First-principles data

According to r²SCAN molecular dynamics, one impact of a neutral 25 eV Ar atom on bare Si(100), with buckled dimers (p(2×2)) (incident at 30° from the normal, on a line that passes 0.69 Å from Si at the top and 1.27 Å from Si 1.4 Å below the top, slab at 0 K, depths below the host's highest atom, negative above it) (remark: one trajectory, not a mean) has a slab kinetic energy at 470.5 fs of 6.12 eV.
According to r2SCAN, an ordered alloy with Ge on 1 of 16 Cu sites in Cu (Fm-3m) (neutral Cu15Ge cell of symmetry Im-3m, in tension along [110], other stresses relaxed) has a true stress at 8.8% elongation of 4.57 GPa and a true stress at 10% elongation of 4.03 GPa.
At the r²SCAN on r²SCAN+rVV10 geometries level, the reaction Si-C + HCl → Si-Cl + H-C of one molecule with one Si-C bond in non-crystalline SiCN hydrogenated to 21 at.% H (cell formula Si₄₆N₃₂C₂₆H₂₈) (attacked site SiH_1N_1C_2, representative 1.92 Å bond, leaving C bound to 4 Si at 97°, 111° and 119° to it) (remark: the same calculation in r2SCAN+rVV10 missed its lab check on reaction energies; the glass is a bond-switching model; this glass's gap and easiest reactions may be those of defects; the molecule splits at another bond first) shows a ΔE_r with respect to the isolated gas molecule and the empty glass host (exothermic if < 0) of 0.53 eV.
At the ωB97M-V/SMD//B3LYP-D4 level, the fourth transition state in the aqueous oxidation of the Ge-Sn bond of GeF3-SnH3 (a cluster model of GeSn) by HO2⁻ (3 further explicit waters, etchant at 1 mol/L, multistep oxidation; at this point: Sn-O forms, Ge-Sn breaks and Ge-O breaks) shows a Ge(central)–Sn(leaving) Wiberg index of 0.59, an IAO charge on the central Ge atom of 1.25 e and a net atomic charge of the leaving Sn from IAO population analysis of 0.78 e.
According to r²SCAN on HSE06 geometries, Sn-site Pt in rutile stannic oxide (P4₂/mnm) (charge +1, spin 1/2, about D2h symmetry, nucleus: Sn with 6 O at 2.06 to 2.07 Å, 5.87 Å from the atom with the most spin, mean of 4 alike) (remark: the isotropic part lacks core polarization) has an isotropic ¹¹⁹Sn hyperfine coupling constant A_iso of 3.38 MHz and an A_dip(¹¹⁹Sn) (A∥ = A_iso + 2A_dip) of -0.05 MHz.
According to BEEF-vdW on rev-vdW-DF2 geometries, an ordered monolayer of the alcohol C4H10O (R-OH → RO* + ½ H2, R = butyl) on Ag(111) (clean surface) (Γ = 4.63 molecules nm⁻², 1/cell) (remark: this kind of calculation missed its lab check; such changes were mostly too negative) has an overlayer-induced change in work function ΔW of -0.69 eV.
At the r2SCAN level, the bound F–vacancy pair, with the vacancy on the N site, in Ti₂CN (I4₁/amd) (F coordinated by 6 Ti, vacancy formation energy included, F from HF releasing H₂, removed N referenced to elemental N) (remark: not checked against measurements) shows an energy of solution ΔE_sol (ZPE not included) of 1.75 eV and a zero-point-corrected energy of solution ΔE_sol of 1.68 eV.
According to LAK with a full core hole on r²SCAN geometries, an O atom (neighbours Zn at 1.86 Å (which has 3 O), In at 2.15 Å (6 O), In at 2.17 Å (6 O), In at 2.31 Å (5 O); 2.54 Å from the defect) at an O vacancy (charge 0; the missing O was bonded to 2 In, 1 Ga and 1 Zn; nearest metals Ga at 1.7 Å, In at 2.1 Å, In at 2.4 Å, Zn at 2.7 Å and Zn at 2.9 Å) in In-Ga-Zn oxide (amorphous, 2:1:3 metal atomic ratio) (remark: such values missed their lab check; a learned potential made the glass; it may ionize in a larger cell) has a ΔE_onset (O K-edge XAS, relative to the same atom without the defect) of -0.27 eV and a defect-induced shift of the same atom's O K-edge absorption centroid of -0.19 eV.
At the r²SCAN with semicore states level, an O atom (bonded to 3 Ga at 1.83 to 2.09 Å) in amorphous In-Ga oxide (In:Ga = 1:5) (defect-free, quenched sample 4) (remark: such values missed their lab check; a learned potential made the glass; the sign means little, as η is near 1) shows a ¹⁷O NMR quadrupolar coupling parameter C_Q of 5.52 MHz.
At the PBEsol ΔSCF on r²SCAN+rVV10 geometries level, a surface Zr atom (bonded to 6 O; 1.9 Å below the adsorbate-free surface's top heavy atom) beside reacted Ta(NMe2)5 (turned into C10H31N5Ta (with H from the slab, on O)) on hydroxylated monoclinic ZrO2(-111), with 4.5 bridging OH per nm² (coverage 0.75 per nm²) (remark: its lab check passed, but had no case like this; other products may be lower; less sure for a transition metal in a compound) shows a zirconium 3d5/2 core-electron binding energy shift (ΔCEBE) from the same level in the substrate of 0.01 eV.
At the rev-vdW-DF2 level, TiCl₄ adsorbed at 8.8 Cl nm⁻² precoverage on the Al-terminated γ-TiAl(110) surface (slab area 1.37 × 10⁻¹⁴ cm² per cell) (remark: the surface itself rearranges; the layer has a lower arrangement that the search missed; the search may have missed a lower arrangement of the layer; may include a further rebuilding of the surface; the layer is metastable) shows a Bader charge on the adsorbate (net) of -0.57 e, a change in work function due to adsorption of -0.39 eV and a highest harmonic vibrational frequency of the adsorbate of 487 cm-1.
According to PBE0-D3(BJ)/SMD//B3LYP-D4, the aqueous cleavage of the Si-O bond of Si(OH)3-OH by acid hydrolysis with H3O⁺ (1 further explicit water, etchant at 1 mol/L, associative path) (remark: this method missed its lab check; with so few waters the separated reactants lie too high, so the etchant seems too reactive) has a G_rel of the reactant complex (RC) at 25 °C, with the infinitely separated reactants set to zero of 18.0 kJ/mol, a free energy ΔG of the reaction intermediate referenced to infinitely separated reactants (adduct, 25 °C) of 60.5 kJ/mol and a ΔG(separated reactants → product complex) at 25 °C of 18.2 kJ/mol.